Calculated properties

formula & space group & case & method & remark & result \\
\hline
Ge5SiN8 & F-43m & - & GGA-PBEsol & - & minimum optical phonon frequency ω_min at the Γ point (imaginary modes negative) 144.8 cm^-1; direction-averaged optical dielectric constant 6.629; average lattice thermal conductivity at 300 K 44.97 W m-1 K-1; direction-averaged lattice contribution to the thermal conductivity at 300 K with every element isotopically pure 47.51 W m-1 K-1; long-wavelength refractive index n∞ averaged over polarisation directions 2.575; extraordinary minus ordinary refractive index 0.000 \\
SrS3 & P-421m & - & GLLB-SC & - & calculated direct band gap 2.979 eV \\
TiMo6 & R-3m & - & HSE12s & - & calculated bandgap 0.00 eV \\
Au2ZnGeS4 & I-42m & constrained to the Ag2ZnGeS4 lattice & PET-MAD-S 1.6 (machine-learned potential) & without LO-TO splitting & highest-frequency Γ mode without LO–TO splitting 322 cm^-1 \\
SnGe2Se6 & C2/c & - & AM05 & - & electron effective mass m* 0.26 m_0 \\
Mg2Zn4Se3S2Te & P1 & - & SOGGA & - & electron effective mass m* 0.14 m_0 \\
MnCoIrSn & Pmmm & - & MACE-MPA-0 (machine-learned potential) & - & formation enthalpy -0.09 eV per atom \\
CaNi2P4 & I4/mmm & - & GGA-PBEsol & - & volume 16.1 Å³ per atom \\
RhPd5 & P4/mmm & -1% biaxial strain in the (100) plane & HSE & without LO-TO splitting & highest-frequency Γ mode without LO–TO splitting 240 cm^-1 \\
BeZn4S4Te & R3m & - & PET-MAD-S 1.6 (machine-learned potential) & - & formation enthalpy -0.89 eV per atom \\
Nb2VN3 & Amm2 & - & r²SCAN & - & formation enthalpy -1.28 eV per atom \\
AlCo3Pt2 & P2/m & - & GGA-PBEsol & without LO-TO splitting & highest-frequency Γ mode without LO–TO splitting 365 cm^-1 \\
KCuO & Cmcm & - & r²SCAN+D3(BJ)-ATM & doubtful & hole effective mass mh* harmonically averaged over directions 0.739 m_0 \\
KTiO3 & C2/m & on the lattice of KHfO3 & GGA-PBEsol & - & calculated bandgap 1.52 eV \\
K2AgIrCl6 & P-3m1 & +1% uniaxial deformation along [1-100] & Hartree-Fock & - & minimum optical phonon frequency ω_min at the Γ point (imaginary modes negative) -47.55 cm^-1 \\
RaMgPH & P3m1 & ε_biax = -0.5% in the (0001) plane & rVV10+SOC & without LO-TO splitting & highest-frequency Γ mode without LO–TO splitting 1014 cm^-1 \\
NiCuAg2 & C2/m & - & GGA-PBEsol & - & mean Ag–neighbor distance (12 nearest neighbors) 2.696 Å \\
TiPtSi & Pnma & - & TM & - & calculated bandgap 0.00 eV \\
YGe3 & Pm-3m & - & GGA-PBEsol & - & minimum optical phonon frequency ω_min at the Γ point (imaginary modes negative) 36.55 cm^-1 \\
ordered Rb0.5Li0.5F & Cmcm & - & r²SCAN & - & density ρ 3.568 g cm⁻³; avg. NN distance rNN 2.110 Å; lattice parameter along the a axis 3.412 Å; lattice parameter b 12.13 Å; length of lattice vector c 5.868 Å; average distance from the F site to its 2 nearest neighbors 1.899 Å \\
TaRuP & F-43m & - & r²SCAN & - & formation enthalpy -0.62 eV per atom \\
L10 MnNi & - & - & LDA+SOC & - & electronic density of states near the Fermi level (within about 0.4 eV) 1.091 states/eV per atom; maximum local spin moment 2.897 Bohr magnetons; maximum on-site orbital magnetic moment (absolute value) 0.016 Bohr magnetons \\
CaCu4In & F-43m & - & HSE & - & electronic density of states near the Fermi level (within about 0.2 eV) 0.359 states/eV per atom \\
La2W4SiGe3C2 & I4mm & - & GGA-PBEsol & - & minimum optical phonon frequency ω_min at the Γ point (imaginary modes negative) 88.54 cm^-1 \\